DFT results

Q: What does HSE06+D3 give for carbon diselenide (P4_2/mnm) (P = 3 GPa)?
A: The effective mass of electrons is 0.62 m_0.

Q: What does DFT (r2SCAN) give for BaSr2CaS4 (Cmmm) (-3% biaxial strain in the (001) plane) (remark: doubtful)?
A: The effective mass of electrons is 0.42 m_0.

Task: estimate the DFT (r2SCAN) result for cubic perovskite AgNiF3 (Pm-3m).
Answer: effective mass of electrons 0.46 m_0

Q: What does DFT (PBEsol) give for CsAs4N3O6 (P6/mmm)?
A: The effective mass of electrons is 0.43 m_0.